crystal; space group; case; method; remark; surface formation energy [J/m^2]
Ti4N3 (31-1); C2/m; -; r²SCAN; -; 1.70
Na2InAlSn4 (120); P21; -; r²SCAN+rVV10; may be polar; 0.66
ReRuB2 (20-21); P-6m2; -; r²SCAN; -; 3.20
SrSn2O5 (021); Cmcm; -; r²SCAN; -; 1.06
Al5BO5 (10-12); P3; -; r²SCAN; may be polar; 1.74
AlSiCN (11-20); P3m1; -; r²SCAN; -; 2.66
CaCo4 (110); I4/mmm; -; r²SCAN; -; 1.63
OsIrGeP3 (001); Pm; -; r²SCAN; -; 1.83
tritin tetroxide (Sn3O4); P42/mbc; (100) facet; r²SCAN; -; 0.32
Mg6Sn2Sb (11-21); P-3m1; -; r²SCAN; -; 0.47
Hg2As3P; Cm; (100) surface; r²SCAN; -; 0.13
Re3H (110); Immm; -; r²SCAN+rVV10; -; 1.82
Ga4Al6BiSb7As2; P1; (-123) surface; r²SCAN; -; 0.62
Li2Ti3Pd2AuIn2Al (110); I-4m2; -; r²SCAN; -; 1.70
Ta2NbB2 (010); Cmmm; -; r²SCAN; -; 3.51
Ba2NiTeO6; P-3m1; (10-12) surface; r²SCAN+U; -; 1.00
LaSiAsPH (010); Pca21; -; r²SCAN; -; 0.92
Nb6IrSi (110); Pm-3; -; r²SCAN; -; 2.63
Li5Cu4V3S12; P222; (010) surface; r²SCAN; -; 0.24
FeCoGe2 (010); P21; -; r²SCAN; -; 1.23
BiAlTe (312); Pnma; -; r²SCAN+rVV10; -; 0.60
TlTe3 (321); Im-3m; -; r²SCAN+rVV10; -; 0.23
alpha-divanadium carbide (102); -; -; r²SCAN; -; 3.20
SrAuAl4 (041); Cmcm; -; r²SCAN; perhaps lowered by a distortion; 0.87
BeSi2S (11-26); R3m; -; r²SCAN; may be polar; 1.04
KAuH3 (112); P4/mbm; -; r²SCAN+rVV10; -; 0.31
AlCr(BO3)2 (110); C2/m; -; r²SCAN; -; 1.17
Ag2MgSiS4; I-4; (110) surface; r²SCAN+rVV10; -; 0.75
Ra6ThO8; Fm-3m; (110) surface; r²SCAN; -; 0.59
CoNiBe2 (101); Pmc21; -; r²SCAN; -; 2.60
La4ThPo5; I4/m; (100) surface; r²SCAN; -; 0.52
YTa2O5N (001); Pc; -; r²SCAN; -; 1.59